When a-SiO₂ model A with Ca migrating along O-Si(IV)-O around site 111 (Si-O-Si = 150° and 136°, charge state +2) is calculated with DFT-HSE06, the formation energy ΔEf w.r.t. the atom in c-Si and a host carrying the same net charge is -14.1 eV and the site energy difference (final site minus initial site) is 0.0485 eV.
We ran PET-MAD (a learned potential) on Ca hopping along O-Si⁴⁺-S(for O) in amorphous SiO2, model A (around 111: Si-O-Si 150° and 136°) with charge +2 and found that its formation energy ΔEf w.r.t. the atom in c-Si and a host carrying the same net charge is -1.22 eV and its site energy difference (final site minus initial site) is -2.90 eV.
When Si hopping along Si³⁺-Si³⁺-O at a Si(001)/SiO2 interface, model B (entry 2: Si-Si 2.26 Å, Si-O-Si 125°) with charge +1 is calculated with r2SCAN (CP2K, on a learned potential's structure), the formation energy ΔEf w.r.t. the atom in c-Si and a host carrying the same net charge is 4.18 eV and the activation energy for migration is 0 eV.
We ran PET-MAD (a learned potential) on amorphous SiO₂ (structure E, charge -1) with F migrating along O-Si⁴⁺-O around site 37 (Si-O-Si bridge angles 121° and 139°) and found that its formation energy ΔEf w.r.t. the atom in c-Si and a host carrying the same net charge is 0.527 eV and its site energy difference (final site minus initial site) is 0.637 eV.